{"compound": "hexagonal AgKTe", "space_group": "P6̄m2, no. 187", "method": "LDA", "hole mass (harmonic mean over directions) [m_e]": 0.235, "shear modulus (Hill average) [GPa]": 16.46, "Young's modulus (Hill average) [GPa]": 42.37, "elastic constant C11 [GPa]": 91.86, "elastic constant C12 [GPa]": 47.36}
{"compound": "rhombohedral Sn₂LiNaF₆", "space_group": "R3, no. 146", "method": "PBEsol", "formation energy [eV/atom]": -2.47}
{"compound": "tetragonal SnSi₅", "space_group": "I4̄m2, no. 119", "system": "at 1.5 GPa", "method": "r2SCAN", "calculated band gap [eV]": 0.43}
{"compound": "cubic BiAlBa₂O₆", "space_group": "Fm3̄m, no. 225", "method": "HSE06", "volume [Å³/atom]": 13.3}
{"compound": "orthorhombic PtCs₂Cl₂Br₂", "space_group": "Pmm2, no. 25", "system": "-3% biaxial strain in the (001) plane, other dimensions held", "method": "r2SCAN", "energy relative to the unstrained cell [meV/atom]": 6.800, "mean in-plane stress, positive in tension [GPa]": -0.990}
{"compound": "orthorhombic Cu₃SrBaO₅", "space_group": "Amm2, no. 38", "system": "-3% biaxial strain in the (001) plane, other dimensions held", "method": "MS1", "density of states within about 0.2 eV of the Fermi level [states/eV per atom]": 0.304}
{"compound": "tetragonal CoFe₂Ge", "space_group": "P4/mmm, no. 123", "method": "BEEF-vdW", "elastic constant C12 [GPa]": 204.6, "elastic constant C13 [GPa]": 129.5, "elastic constant C33 [GPa]": 264.8, "elastic constant C44 [GPa]": 70.07, "largest spin moment on one atom [μB]": 2.357, "Poisson's ratio (Hill average)": 0.407}
{"compound": "monoclinic SnHgCu₂TeSe₃", "space_group": "Cm, no. 8", "method": "HSE06", "formation energy [eV/atom]": -0.35}
{"compound": "trigonal Mg₆Se₅O", "space_group": "P31m, no. 157", "method": "HSE06", "mean electron effective mass [m_e]": 0.23}
{"compound": "trigonal HgPb₂S₂Se", "space_group": "P3̄m1, no. 164", "method": "OFR2", "calculated smallest direct gap [eV]": 0.773}
{"compound": "tetragonal Al₂Cu₂NiIrTi₂", "space_group": "P4̄m2, no. 115", "method": "PBEsol", "remark": "without LO-TO splitting", "highest zone-center phonon frequency [cm-1]": 341}
{"compound": "Nb2Hf2GeSi", "space_group": "P4mm", "method": "MACE-MPA-0 (machine-learned potential)", "volume [Å³/atom]": 18.0}
{"compound": "Sr2SiO4", "space_group": "Fddd", "method": "PBE0+SOC", "elastic Debye temperature [K]": 382.7}
{"compound": "cubic CrGe", "space_group": "P2₁3, no. 198", "method": "r2SCAN", "density of states within about 0.2 eV of the Fermi level [states/eV per atom]": 0.536, "spin polarisation near the Fermi level [%]": -36.64, "largest spin moment on one atom [μB]": 2.033}
{"compound": "tetragonal Ni₂B", "space_group": "I4/mcm, no. 140", "system": "+1.2% uniaxial strain along [001]", "method": "r2SCAN", "lowest optical phonon at the zone centre (negative if imaginary) [cm⁻¹]": 148.9}
{"compound": "Sr2Ag2AsPO8", "space_group": "Amm2", "system": "+2% uniaxial strain along [010]", "method": "PET-MAD-S 1.6 (machine-learned potential)", "energy relative to the unstrained cell [meV/atom]": 1.757, "uniaxial stress, positive in tension [GPa]": 1.962}